With r2SCAN, we obtain for a Zn atom (bonded to 3 O; to 4 O without the defect; 2.14 Å from the defect) at an O vacancy (charge 0; the missing O was bonded to 2 In and 2 Zn; nearest metals In at 2.1 Å, Zn at 2.1 Å, Zn at 2.6 Å, In at 3.2 Å and In at 3.5 Å) in amorphous In-Ga-Zn oxide (In:Ga:Zn = 4:2:3) (remark: such values missed their lab check; a learned potential made the glass; it may ionize in a larger cell; includes a lasting rearrangement of the glass) a ⁶⁷Zn quadrupolar coupling constant C_Q of 53.2 MHz and an asymmetry ηQ of the quadrupole coupling tensor of 0.63. With LDA, we obtain for In/Nb co-substituted Pca2₁ ZrO2 (In on 3.12% of cation sites, Nb on 3.12% of cation sites) (zero pressure, single Zr30InNbO64 SQS realization, uniform (no nucleation or domain walls) switching via Pbcm with through-plane O displacement past the cations) (remark: the same calculation in r2SCAN+rVV10 missed its lab check; real films switch at far lower fields) an intrinsic Ec from the steepest slope of the path (forward) of 14.2 MV/cm and a homogeneous-switching coercive field from the path's steepest slope, backward of 14.2 MV/cm. Calculations on Si-Si bond cleavage in SiH2(OH)-SiH(SiH3)2 (a cluster model of silicon) by F⁻ in aqueous solution (microsolvated by 3 extra waters, 1 mol/L etchant, associative route) with r²SCAN-D4/SMD//B3LYP-D4 (remark: this method missed its lab check; the change with temperature is unreliable) yield a common logarithm of the transition-state theory (TST) rate per bond per second in 1 molar etchant at 80 °C of 6.0. Calculations on an O atom (bonded to 1 In and 2 Ga; 2.76 Å from the defect) (the higher in coupling of 2 such) at an O vacancy holding two H (charge +2; as one H on metal and a hydroxyl; the missing O was bonded to 2 In, 1 Ga and 1 Zn; nearest metals Ga at 1.7 Å, Zn at 2.0 Å, In at 2.6 Å, In at 2.9 Å and Ga at 3.1 Å) in amorphous InGaZnO4 of low density (5.53 g/cm³) with HSE06 on r²SCAN geometries (remark: such values missed their lab check; a learned potential made the glass) yield a C_Q(¹⁷O) of 6.35 MHz. With TASK on r²SCAN geometries, we obtain for heavily doped InAs (F-43m) with 3.7% substitution of In by Sn ([Sn] = 6.6×10²⁰ cm⁻³) (neutral dopants in a periodic supercell, lattice constants fixed at the undoped r2SCAN+rVV10 values, without SOC) (remark: the same calculation in HSE06 missed its lab check; the sampled k-points may miss some valleys) an absorption-edge upshift ΔE (undoped host + jellium, same electron concentration n) of 1.383 eV, an electron optical effective mass (undoped host, same electron concentration, jellium background) of 0.263 m_0 and an unscreened ħω_p (undoped host, same electron count, jellium background) of 1.86 eV. Calculations on an Rh cluster (n = 6) deposited on α-cristobalite SiO2(101) with 4.9 Q³ (single) silanols per nm² (best structure from the search, no reaction with the substrate) with rev-vdW-DF2 (remark: the same calculation in r2SCAN+rVV10 missed its lab check; may include a change of the surface itself; rests on an intact structure that is metastable against reacting with the surface) yield an energy cost of splitting off one atom as an isolated adatom of 2.83 eV, an energy required to break up into separate 4- and 2-atom clusters on the surface of 3.89 eV and an energy required to break up into separate 3- and 3-atom clusters on the surface of 4.12 eV. With HSE06-D3(BJ)//r²SCAN+rVV10 with a CCSD(T) cluster correction, we obtain for the reaction SiH2Cl2(g) → SiHCl2* + H* (dissociative adsorption) at the two atoms of one dimer (bare Si and bare Si) on H-terminated Si(001)-(2×1) except at the reaction site (2.36 nm² simulation cell) (remark: r2SCAN+rVV10 missed its lab check on barriers) an activation barrier relative to the adsorbed state of 0.20 eV, a ΔETS with reactants at infinite separation as reference of -0.10 eV, an energy barrier of the reverse step of 2.37 eV and a maximum uphill energy along the reaction pathway, from any state to any later one of 0.20 eV. With PBEsol on HSE06 geometries, we obtain for the model's 2 O atoms bonded to two Zn, one Hf and one In in the amorphous InGa3Zn2O8 in a stack of amorphous HfO2 on amorphous InGa3Zn2O8 (remark: atoms' shifts narrowly missed their lab check; one small model of the interface) an average initial-state binding-energy shift ΔEB of the O 1s level from its mean in the interior of the amorphous InGa3Zn2O8 of -0.59 eV, a minimum initial-state ΔBE(O 1s) vs. mean line in the a-InGa3Zn2O8 interior of -0.77 eV and a maximum O 1s binding-energy shift in the initial-state approximation, referenced to the mean in the amorphous InGa3Zn2O8 interior of -0.42 eV. Calculations on stepped Cu(100) with a single Cu adatom and a close-packed step having Ge at every second edge position with transition-state theory on r²SCAN+rVV10 (remark: this method missed its lab check on barriers; the added element's arrangement is assumed) yield a terrace hopping rate per path at 25 °C of 90 s⁻¹, a terrace hopping rate per path at 100 °C of 12000 s⁻¹, a terrace hopping rate per path at 250 °C of 3.3e+06 s⁻¹ and a terrace hopping rate per path at 400 °C of 7.3e+07 s⁻¹. With LC-ωPBE-D3(BJ)/SMD//B3LYP-D4, we obtain for the aqueous cleavage of the Si-O bond of SiH3-OSiH3 (a cluster model of hydrogen silsesquioxane) by F⁻ (3 further explicit waters, etchant at 1 mol/L, associative path) (remark: this method missed its lab check; rough, as its top isn't a saddle) a Gibbs energy of activation at 25 °C taken as the largest increase from the reactants or any preceding minimum of 75.0 kJ/mol and a common logarithm of the transition-state theory (TST) rate per bond per second in 1 molar etchant at 25 °C of -0.3. Calculations on the surface reaction C5H5* → cyclo[CCHCHCHCH]* + H* over Ir(211) with rev-vdW-DF2 (remark: this method missed its lab check) yield an Ea from the adsorbed reactant of 1.16 eV. Calculations on a surface N atom (bonded to 3 H and Al; donating 2 H bonds to N, donating an H bond to O; 0.1 Å below the adsorbate-free surface's top heavy atom) beside reacted acetic acid (split into C2H3O2 (with no bond to the surface) and H (on N)) on (0001) face of AlN with three quarters of its outermost aluminum atoms bound to NH2 and the remainder to NH3 (adsorbed at a surface density of 1.00 × 10¹⁴ per cm²) with HSE06 ΔSCF on r²SCAN+rVV10 geometries (remark: its lab check passed, but had no case like this; the slab has an unscreened polarization field; the slab's own field lowers the top's lines by roughly 0.55 eV against the substrate's; other products may be lower) yield a N 1s core-electron binding energy (CEBE) from the adsorbate-free substrate's vacuum level on a scale anchored to one measured line of 403.02 eV and a nitrogen 1s core-electron binding energy shift (ΔCEBE) from the same level in the substrate of 2.26 eV. With B2GP-PLYP-D3(BJ)//ωB97X-D3(BJ), we obtain for the gas-phase dissociation Zn(iPr)2 → Zn(iPr) + iPr (remark: not checked against measurements) a bond dissociation energy D_0 of 2.47 eV. With LDA, we obtain for w-Ga0.75Sc0.25N:Lu with Lu at 8.33% of cation sites (relaxed lattice parameters and positions (zero stress), one Ga32Sc12Lu4N48 SQS, no configurational averaging) (remark: not checked against measurements) a unit-cell parameter a of 3.287 Å and a c of 5.145 Å. With HSE06 (relaxed in HSE06), we obtain for V_O in a-In-Ga-O (In:Ga = 2:1) (180-atom cell, configuration 4, Fermi energy at the conduction band edge, ½O2 reference) (remark: a learned potential made the glass; not checked against measurements) a minimum formation energy among the sites for charge +2 of 1.62 eV and a minimum formation energy among the sites for charge 0 of 2.77 eV. With HSE06, we obtain for the hafnium self-interstitial (Hf_i) in monoclinic HfO2 (overall spin moment 1 μB when the defect charge is +1, 0 μB when it is 0, metastable arrangement when it is 0) (remark: the host also self-traps holes; such values missed their lab check) a luminescence band width at 0 K for capture of a hole by the defect with charge 0 of 0.45 eV.